Simulation summary

At the DFT (r2SCAN) level, a (103)-oriented tetragonal PrRh₂Si₂ surface in I4/mmm shows a WF of 3.87 eV. At the DFT (r2SCAN) level, a (100)-oriented orthorhombic Sc₃Rh₂Ga₉ surface in Immm shows a WF of 4.41 eV. According to DFT (r2SCAN), the (101) surface of CaRh2Si in Pnma has a WF of 2.77 eV. At the r2SCAN+rVV10 level, a (213̄1)-oriented rhombohedral La₂MgAl₃ surface in R3̄m shows a WF of 3.21 eV. At the DFT (r2SCAN) level, a (101̄)-oriented monoclinic U₂Pt₃Al surface in C2/m shows a WF of 3.44 eV. At the r2SCAN+rVV10 level, a (010)-oriented orthorhombic Ag₅Hg surface in Cmmm shows a WF of 4.18 eV. According to DFT (r2SCAN), a (210)-oriented orthorhombic Ru₂Ge surface in Pnma has a WF of 4.79 eV. At the r2SCAN+rVV10 level, a (010)-oriented orthorhombic ZrAsSe surface in Immm shows a WF of 5.04 eV. At the DFT (r2SCAN) level, the (001) surface of beta-NbPd3 in Pmmn shows a WF of 4.78 eV. According to DFT (r2SCAN), a (111̄)-oriented monoclinic LaPO surface in P2₁/m has a WF of 3.31 eV. At the r2SCAN+rVV10 level, the (0001) surface of Sc9In3N2 in P-3m1 shows a WF of 3.93 eV. At the DFT (r2SCAN) level, the (102) surface of Ti4PdZn in P4/mmm shows a WF of 4.02 eV. According to DFT (r2SCAN), a (001)-oriented tetragonal La₂RhAl₄Si₂ surface in I4/mmm has a WF of 2.20 eV. According to DFT (r2SCAN), a (130)-oriented orthorhombic YNiCu surface in Cmcm (NSP calculation) has a WF of 3.40 eV. At the DFT (r2SCAN) level, a (112̄)-oriented monoclinic Ta₅W surface in C2/m shows a WF of 4.83 eV. According to DFT (r2SCAN), a (211)-oriented CsCl-type HfOs surface has a WF of 3.59 eV.